First-principles data

GaAlP2 (R3m, #160), neutral P monovacancy (next to 3 Al and 1 Ga), cell size N_atoms = 28 | MS2 | M_tot per cell: 1 μB | maximum local spin moment: 0.166 μB
Li2TaNbO6 (R-3, #148), W substituting for Nb, sublattice concentration 1/4 | DFT (PBEsol) (remark: doubtful) | M_tot per cell: 0.006 μB | maximum local spin moment: 0.001 μB
Zn2AsBr, S substituting for As in a sheet, sublattice concentration 1/9 | DFT (PBE) (remark: doubtful) | M_tot per cell: 0.500 μB | maximum local spin moment: 0.074 μB
monoclinic NaOH (P21/m), neutral H vacancy, 24-atom cell | DFT (PBEsol) | M_tot per cell: 1 μB
CdSc2O4 (Fd-3m, #227), neutral Sc monovacancy, cell size N_atoms = 28 | r2SCAN meta-GGA (remark: doubtful) | M_tot per cell: 3.001 μB
In3Ga3As5Sb (P3m1), neutral As vacancy (site 2 of 5), 48-atom cell | r2SCAN meta-GGA (remark: doubtful) | M_tot per cell: 0.494 μB | maximum local spin moment: 0.052 μB
Ta2NbVN4 (Cm), neutral Ta vacancy (site 1 of 2), 24-atom cell | HSE06 hybrid DFT | M_tot per cell: 1.152 μB | maximum local spin moment: 0.978 μB
hexagonal lanthana (P-3m1, #164), neutral La monovacancy, cell size N_atoms = 30 | DFT (PBE) | M_tot per cell: 2.996 μB | maximum local spin moment: 0.248 μB
indium monosulfide (P-6m2, #187), neutral S antisite on the In site (site 1 of 2), cell size N_atoms = 32 | PBEsol+D3(BJ) (remark: doubtful: the moment doesn't fit the electron count, so bands are partly filled on this k-mesh) | M_tot per cell: 0.542 μB | maximum local spin moment: 0.290 μB
HgZn2S2Se (P3m1, #156), P substituting for Se (next to 4 Hg), sublattice concentration 1/6 | AM05 (remark: doubtful: the moment doesn't fit the electron count, so bands are partly filled on this k-mesh) | M_tot per cell: 0.550 μB | maximum local spin moment: 0.108 μB
reidite (ZrSiO4) (I41/a), In substituting for Zr, 25% In | DFT (PBE) | M_tot per cell: 0.998 μB | maximum local spin moment: 0.077 μB
silica (P1, #1), Sb substituting for Si (site 3 of 4), sublattice concentration 1/8 | DFT-LDA | M_tot per cell: 1 μB | maximum local spin moment: 0.201 μB
TaNbO5 (Pm, #6), neutral Ta interstitial, cell size N_atoms = 28 | DFT-LDA (remark: doubtful: the moment doesn't fit the electron count, so bands are partly filled on this k-mesh) | M_tot per cell: 0.799 μB | maximum local spin moment: 0.200 μB
scandium chloride (R-3, #148), Se substituting for Cl, +1.5% biaxial strain in the (0001) plane, 1/24 doping | DFT (PBEsol) | M_tot per cell: 1 μB | maximum local spin moment: 0.794 μB
Hf3S4Se2 (P-3m1, #164), As substituting for S (site 1 of 2), with 25% arsenic | DFT-LDA (remark: doubtful) | M_tot per cell: 0.000 μB | maximum local spin moment: 0.000 μB
Ga4As3P (P-43m, #215), neutral H interstitial, cell size N_atoms = 32 | TASK | M_tot per cell: 1 μB | maximum local spin moment: 0.179 μB
boron nitride (Fmm2, #42), neutral H interstitial, cell size N_atoms = 24 | DFT-LDA (remark: doubtful: the moment doesn't fit the electron count, so bands are partly filled on this k-mesh) | M_tot per cell: 0.565 μB | maximum local spin moment: 0.018 μB
fluorite-type strontium chloride (Fm-3m, #225), neutral Sr monovacancy, cell size N_atoms = 24 | PBE+D3(BJ) (remark: doubtful: the moment doesn't fit the electron count, so bands are partly filled on this k-mesh) | M_tot per cell: 1.621 μB | maximum local spin moment: 0.116 μB
chromium(II,III) fluoride (C2/c, #15), neutral Cr monovacancy (6-fold site), cell size N_atoms = 28 | DFT (PBEsol) | M_tot per cell: 22 μB | maximum local spin moment: 2.458 μB
Cd3ZnS4 (P3m1, #156), neutral Cd monovacancy (site 1 of 3), cell size N_atoms = 32 | DFT (PBEsol) (remark: doubtful: the moment doesn't fit the electron count, so bands are partly filled on this k-mesh) | M_tot per cell: 0.807 μB | maximum local spin moment: 0.106 μB
In3AlS6 (R3, #146), Sn substituting for In (site 1 of 3), sublattice concentration 1/9 | DFT-LDA (remark: doubtful) | M_tot per cell: 0.074 μB | maximum local spin moment: 0.018 μB
CaPbTi2O6 (Pmm2, #25), neutral O monovacancy (site 1 of 4), cell size N_atoms = 30 | DFT (PBEsol) (remark: doubtful) | M_tot per cell: 0.256 μB | maximum local spin moment: 0.050 μB
Ge3SiO8 (Cmmm), Bi substituting for Ge (site 1 of 2), 1 in 6 | optB88-vdW (remark: doubtful) | M_tot per cell: 0.241 μB | maximum local spin moment: 0.049 μB
Rh2CoNiAl4 (P4/mmm, #123), neutral Al antisite on the Co site, cell size N_atoms = 32 | r2SCAN meta-GGA (remark: doubtful) | M_tot per cell: 1.638 μB